reaction Ru(CH2CHCH2)2(cod)(g) + 5/3 chd(g) → Ru(s) + 5/3 cyclo[CH2CH2CH2CH2CHCH](g) + 14/3 CH2CCH2(g), chd: 1,3-cyclohexadiene, cod: 1,5-cyclooctadiene by RPBE//rev-vdW-DF2 (remark: this method missed its lab check, putting depositions too far uphill) -> electronic reaction energy 3.42 eV, reaction free energy with each gas at 1 bar (200 °C) -0.52 eV, reaction free energy with each gas at 1 bar (300 °C) -1.25 eV, reaction free energy with each gas at 1 bar (400 °C) -1.97 eV
OH-terminated α-cristobalite SiO₂(101) with 4.9 single Si-OH groups per nm², band of the Si-O stretch of OH bonded to Si (mixed with the bend of OH bonded to Si; motion of the slab's own bonds; 3 modes per cell) at the reacting site before the step O-H* + SiMe2(NMe2)2 → O-SiMe2(NMe2)* + HNMe2, 1.6 nm² surface cell by rev-vdW-DF2 -> mean length of the stretching bonds 1.644 Å
bare Ir(111), I atom (bonded to Hf, and to Ir of the surface; one of 3 alike) of intact adsorbed HfI4, coverage 0.98 per nm² by r²SCAN ΔSCF on r²SCAN+rVV10 geometries (remark: its lab check passed, but had no case like this; partly dissociated, with a bond stretched by over 18%; at best metastable, as a reacted form is lower) -> core-level I 3d5/2 binding energy (from the Fermi level, calibrated to one measured line) 619.57 eV
the gas-phase reaction MoF6 + SiH4 → MoHF5 + SiH3F by ωB97M-V//PBE0-D3(BJ) (remark: not checked against measurements) -> reaction enthalpy at 298 K -5.5 kJ/mol, Gibbs energy of reaction at 298 K and 1 bar -16 kJ/mol, Gibbs energy of reaction at 500 K and 1 bar -23 kJ/mol, Gibbs energy of reaction at 700 K and 1 bar -30 kJ/mol